Simulation summary

We ran r2SCAN on Si: the Si(001) surface with 2 B, 1 Si and 3 H added, structure d45624 and found that its relative energy (starting structure = 0) is -0.82 eV.